First-principles data

1. Ba-Zn-Sn-Bi compound BaZn2SnBi (space group P4/nmm): r2SCAN+rVV10 barium electric field gradient (Vzz) 3.15 ×10²¹ V/m², electric field gradient asymmetry η at the barium nucleus 0.00, magnitude of e²qQ/h at the Ba site 18.0 MHz, highest Ba NQR frequency 9.00 MHz, tin electric field gradient (Vzz) 0.35 ×10²¹ V/m², electric field gradient asymmetry η at the tin nucleus 0.00
2. RbBrO4 (rubidium perbromate) (space group Pnma): r2SCAN meta-GGA modulus of rigidity (G) 7.4 GPa, modulus of elasticity in tension 19.4 GPa, Poisson ratio (ν) 0.31, ρ 3.51 g/cm³, bulk modulus 17.3 GPa, universal elastic anisotropy (AU) 1.3 [experiment: density 3.68 g/cm³ (298 K)]
3. sodium indium plutonium iodide Na2InPuI6 (space group R3): r2SCAN+U indium electric field gradient (Vzz) 0.80 ×10²¹ V/m², electric field gradient asymmetry η at the indium nucleus 0.28, magnitude of e²qQ/h at the In site 15.0 MHz, highest In NQR frequency 2.48 MHz
4. K3Ce(PO4)2 (space group P2_1/m): r2SCAN+U band-gap shift per unit pressure -3.2 meV/GPa, calculated ∂Eg/∂(ln V) 0.18 eV, calculated change in the smallest direct energy gap per unit volumetric strain 0.08 eV, d ln μ/d ln V of the magnetic moment μ 0.03, bulk modulus 55.0 GPa
5. Ti-Ni compound Ti2Ni (space group I4/mcm): r2SCAN meta-GGA imaginary part of the interband dielectric function at 0.5 eV 71, imaginary part of the interband dielectric function at 0.75 eV 69, imaginary part of the interband dielectric function at 1 eV 55, imaginary part of the interband dielectric function at 1.25 eV 37, imaginary part of the interband dielectric function at 1.5 eV 30, imaginary part of the interband dielectric function at 2 eV 21
6. Sc6O2N (space group R-3): HSE06 hybrid DFT largest magnitude of the magnetisation integrated over one Sc-centred atomic sphere 0.15 Bohr magnetons
7. Ni2HfGeO6 (space group R3): r2SCAN+U band-gap shift per unit pressure 5.5 meV/GPa, calculated ∂Eg/∂(ln V) -1.19 eV, calculated change in the smallest direct energy gap per unit volumetric strain -1.10 eV, d ln μ/d ln V of the magnetic moment μ 0.09, bulk modulus 216 GPa
8. Ba-Sr-Ir compound BaSr4Ir (space group C2/c): r2SCAN meta-GGA resistivity–mean free path product along the worst axis 89.0 ×10⁻¹⁶ Ω m², spin polarization P of the electric current -7 %
9. MgCO3 (magnesium carbonate) (space group Pnma): r2SCAN meta-GGA E_above_hull 41 meV per atom, E_coh per atom 5.74 eV per atom, ρ 2.92 g/cm³ [experiment: MgCO3 (R-3c): cohesive energy 2707.7 kJ/mol (298.15 K, atomisation enthalpy at 298 K); MgCO3 (magnesite, R-3c): density 3 g/cm³]
10. Ca-Ag-In-Sn compound Ca2Ag4InSn3 (space group P-4m2): r2SCAN meta-GGA stiffness matrix element C11 68.6 GPa, stiffness matrix element C12 43.4 GPa, stiffness matrix element C13 58.5 GPa, stiffness matrix element C33 88.5 GPa, stiffness matrix element C44 17.4 GPa, stiffness matrix element C66 24.4 GPa
11. Na2SnGe2O6(OH)2 (space group P-1): r2SCAN meta-GGA stiffness matrix element C24 -3.0 GPa, stiffness matrix element C25 1.6 GPa, stiffness matrix element C26 15.3 GPa, stiffness matrix element C34 8.8 GPa, stiffness matrix element C35 -2.1 GPa, stiffness matrix element C36 -4.4 GPa
12. Fe-Ni-Ir compound Fe2Ni3Ir5 (space group C2/m): r2SCAN meta-GGA resistivity–mean free path product along the worst axis 19.4 ×10⁻¹⁶ Ω m²
13. Sn2BiSb2 (space group R-3m): r2SCAN+rVV10 antimony electric field gradient (Vzz) 4.05 ×10²¹ V/m², electric field gradient asymmetry η at the antimony nucleus 0.00, magnitude of e²qQ/h at the Sb site 53.2 MHz, highest Sb NQR frequency 16.0 MHz
14. Sc5MgIn2 (space group Amm2): r2SCAN meta-GGA magnetic moment 0.32 μB/atom
15. calcium gallium germanide Ca2Ga3Ge (space group Pmm2): r2SCAN meta-GGA ωp 3.53 eV, vF,rms 6.57 ×10⁵ m/s, product of electrical resistivity ρ and carrier mean free path λ 26.9 ×10⁻¹⁶ Ω m², min. plasma freq. 3.30 eV, largest principal plasma frequency 3.86 eV, ρ0λ along the best axis 22.8 ×10⁻¹⁶ Ω m²
16. barium strontium tungsten oxide Ba2SrWO6 (space group P2_1/c): r2SCAN meta-GGA bulk modulus K 113 GPa